r²SCAN+rVV10//rev-vdW-DF2 run on Ru(EtCp) adsorbed on Ru(10-11) (remark: the same calculation in rev-vdW-DF2 missed its lab check) finished: formation energy (against Ru(s), CH4(g) and H2(g)) = 5.80 eV
rev-vdW-DF2 run on 1:1 reaction of gaseous W(CH₃)₆ and Si₂H₆ yielding solid WSi₂ plus 3 H₂ and 6 CH₃ in the gas phase (remark: this method missed its lab check, putting depositions too far uphill) finished: electronic reaction energy = 6.06 eV, reaction free energy with each gas at 1 bar (200 °C) = 0.79 eV, reaction free energy with each gas at 1 bar (300 °C) = -0.16 eV, reaction free energy with each gas at 1 bar (400 °C) = -1.11 eV
r2SCAN meta-GGA run on a-InGaZnO₄ (cooling rate 270 K/ps), O atom (bonded to 3 In and 1 Ga at 1.87 to 2.20 Å), melt-quench model no. 4, without defects (remark: such values missed their lab check; a learned potential made the glass) finished: quadrupole coupling C_Q of ¹⁷O = -1.63 MHz, field-gradient asymmetry η = 0.85
r²SCAN+rVV10 run on amorphous Al₂O₃ film surface with an areal OH density of 7.2/nm², inhibitor layer of methanesulfonic acid (bound by MeSO3H + OH* → CH3SO3* + H2O), lateral cell area 1.11 nm², 0.9 molecules per square nanometre (remark: one patch of a glass that a learned potential made; the slab has a lower form) finished: highest occupied level of the slab (relative to vacuum) = -6.41 eV, lowest unoccupied level of the slab (relative to vacuum) = -1.79 eV
r²SCAN+rVV10//rev-vdW-DF2 run on adsorbed NH₃ on Mo(110) with preadsorbed CO at 7.1 per nm², 1.12 nm² surface supercell (remark: the same calculation in rev-vdW-DF2 missed its lab check on clean surfaces) finished: adsorption energy (negative if bound) = -1.61 eV, change in adsorption energy from the clean surface (positive if weaker) = -0.40 eV
r2SCAN meta-GGA run on Cl on O's site in amorphous In-Ga oxide (In:Ga = 1:5), charge +1, as a chloride ion, with Cl bonded to Ga at 2.32 Å, Ga at 2.32 Å, In at 2.78 Å (remark: a learned potential made the glass) finished: highest harmonic wavenumber of the defect's atoms, with the host held = 290 cm-1, Bader charge of that Cl = -0.63 e
LAK run on phi-AgIn2 [I4/mcm] (remark: not checked against measurements) finished: Fermi surface area summed over both spins = 32.1 Å⁻², mean Fermi velocity = 13.5 ×10⁵ m/s, density of states at the Fermi level = 0.358 states/(eV atom)
r²SCAN with HSE06 band edges run on cubic strontium titanium trioxide, cobalt on the titanium site (CoTi), growth conditions chosen to minimise the dopant's formation energy, chemical potentials of -1.92 eV (Co) and -8.87 eV (Ti) referenced to the elements (remark: not checked against measurements) finished: formation energy with Fermi level at valence band top (charge +2) = -0.90 eV, formation energy with Fermi level at valence band top (charge +1) = -0.25 eV, formation energy with Fermi level at valence band top (charge 0) = 0.66 eV, formation energy with Fermi level at valence band top (charge -1) = 1.84 eV, formation energy with Fermi level at valence band top (charge -2) = 4.11 eV, formation energy with Fermi level in mid gap = 0.17 eV
r2SCAN meta-GGA run on amorphous Ga-Zn oxide (Ga:Zn = 2:1), O atom (neighbours Ga at 1.84 Å (which has 3 O), Ga at 1.88 Å (4 O), Zn at 1.97 Å (4 O); 2.86 Å from the defect) at an O vacancy holding one H (charge 0; as H on metal; the missing O was bonded to 3 Ga; nearest metals Ga at 1.7 Å, Ga at 1.9 Å, Ga at 2.2 Å, Zn at 3.1 Å and Ga at 3.1 Å) (remark: not checked against measurements; a learned potential made the glass; this form is never the stable one in HSE06) finished: isotropic ¹⁷O hyperfine coupling = -62.5 MHz, principal ¹⁷O hyperfine value (smallest in size) = -48.7 MHz, principal ¹⁷O hyperfine value (middle in size) = -49.0 MHz, principal ¹⁷O hyperfine value (largest in size) = -89.9 MHz
rev-vdW-DF2 run on SiCl2CH3 adsorbed on Sc/Si-terminated ScSi(010) (axes c < a < b) (remark: the program warned about an electronic state; some starts fell apart, so it may be short-lived) finished: shortest bond from adsorbate Si to surface Sc = 2.77 Å, shortest bond from adsorbate Cl to surface Sc = 2.65 Å, C-H bond length within the adsorbate = 1.10 Å, C-Si bond length within the adsorbate = 1.90 Å, longest Si-Cl bond length within the adsorbate = 2.31 Å
r²SCAN on HSE06 geometries run on ordered Hf₀.₅Zr₀.₅O₂ [No. 7], magnesium on the hafnium site (MgHf), polar orthorhombic phase, Hf and Zr in alternate (001) planes, charge -1, spin 1/2, about C1 symmetry, nucleus: Zr with 7 O at 2.01 to 2.28 Å, 2.28 Å from the atom with the most spin (remark: the isotropic part is numerically unsure by about 3 MHz; the isotropic part lacks core polarization; in a test radical the isotropic part was over 25% off the all-electron value) finished: isotropic ⁹¹Zr hyperfine coupling a = 7.97 MHz
transition-state theory with Eckart tunneling on r²SCAN-D4//ωB97X-D3(BJ) run on gas-phase ligand exchange Pt(acac)2 + Si2H6 → PtH(acac) + CH3C(O)CHC(CH3)OSiH2SiH3, acac: acetylacetonate (remark: not checked against measurements) finished: log10 of the rate constant in cm³ molecule⁻¹ s⁻¹ (100 °C, high-pressure limit) = -27.3, log10 of the rate constant in cm³ molecule⁻¹ s⁻¹ (200 °C, high-pressure limit) = -23.8, log10 of the rate constant in cm³ molecule⁻¹ s⁻¹ (300 °C, high-pressure limit) = -22.1, log10 of the rate constant in cm³ molecule⁻¹ s⁻¹ (400 °C, high-pressure limit) = -20.8
ωB97M-V//ωB97X-D3(BJ) run on gaseous CH3C(CH2)CHCH (remark: not checked against measurements) finished: adiabatic ionization energy (the cation is rearranged) = 6.72 eV
B2GP-PLYP-D3(BJ)//ωB97X-D3(BJ) run on process PCl(g) + e⁻ → P(g) + Cl⁺(g) + 2e⁻ (remark: not checked against measurements) finished: thermochemical threshold energy at 0 K = 16.16 eV
transition-state theory on r²SCAN+rVV10 run on a single H adatom on Cu(100) (remark: this method missed its lab check on barriers) finished: rate per path of hopping in the easiest direction (25 °C) = 1e+10 s⁻¹, rate per path of hopping in the easiest direction (100 °C) = 3.9e+10 s⁻¹
RPBE//rev-vdW-DF2 run on reaction CH₃CC* + O* → CH₂CC* + OH* on the Co(0001) surface finished: activation barrier from the separately adsorbed reactants = 1.43 eV
RPA+rSE@PBEsol//r²SCAN+rVV10 run on HF adsorbate on a fluorinated m-ZrO₂(1̄11) slab, 18.0 F atoms/nm², not dissociated, surface concentration 0.75E14 cm-2 (remark: not checked against measurements; the surface is metastable, as it has a lower form) finished: adsorption energy (negative if bound) = -0.72 eV
HSE06 hybrid DFT run on ordered In₀.₁₂₅Al₀.₈₇₅N [No. 8], silicon on the indium site (SiIn), atomically ordered alloy, each species in equilibrium with its pure elemental phase (remark: not checked against measurements) finished: formation energy with Fermi level in mid gap = -3.68 eV, most stable charge with Fermi level in mid gap = 1 e, formation energy with Fermi level at valence band top (charge +1) = -5.95 eV
r2SCAN meta-GGA run on bixbyite diindium trioxide [No. 206], carbon on the oxygen site (CO), -1 charge state with 1 unpaired e⁻ finished: distance from C to In (the nearest In) = 2.12 Å, stretching force constant between C and In (the nearest In) = 11.2 eV/Å², distance from C to In (the 2nd nearest In) = 2.16 Å, stretching force constant between C and In (the 2nd nearest In) = 9.3 eV/Å², distance from C to In (the 3rd nearest In) = 2.17 Å, stretching force constant between C and In (the 3rd nearest In) = 8.7 eV/Å²
PBEsol on rescaled r²SCAN geometries run on elemental rhodium [No. 225], unsupported (100) film with a thickness of 0.38 nm, made, 2-layer slab (remark: not checked against measurements) finished: excess energy over the bulk crystal (0 K) = 1.262 eV/atom, excess energy per nominal surface area (0 K) = 2.83 J/m²
HSE06 hybrid DFT run on m-hafnium(IV) oxide, cobalt on the hafnium site (CoHf), spin magnetic moments of 4 and 5 μB in charge states +1 and 0, respectively, metastable in charge state +1 (remark: the same atoms are lower as another defect; may be a broken-symmetry spin state; the host also self-traps holes; from an extrapolated curve; such barriers missed their lab check, and real ones can be far lower) finished: classical capture barrier from the configuration-coordinate curves (hole capture at charge 0) = 0.12 eV, Marcus capture barrier (hole capture at charge 0) = 0.14 eV
PBE0-D3(BJ)//ωB97X-D3(BJ) run on gas-phase dissociative ionization e⁻ + ZrCp(OH)2 → ZrCp(OH) + OH⁺ + 2 e⁻ (remark: not checked against measurements) finished: thermochemical threshold energy at 0 K = 18.24 eV
r²SCAN-D4/SMD//B3LYP-D4 run on aqueous-phase scission of the Si-O linkage by HF₂⁻ in the Si(CH₃)(OH)₂-OSi(OH)₃ cluster representing an organosilicate low-κ dielectric, associative attack at 1 molar etchant, with 3 more water molecules included explicitly (remark: this method missed its lab check; in ωB97M-V/SMD it lies below a neighboring minimum, so is no barrier from that side) finished: Gibbs energy of the second transition state relative to the separated reactants (H transfer, 25 °C) = 33.0 kJ/mol
PBE0-D3(BJ) run on gas-phase reaction ZnH(NEt2) → Zn(NEt2) + H finished: bond dissociation enthalpy at 298 K = 330.2 kJ/mol, reaction entropy at 298 K and 1 bar = 121 J/(mol K)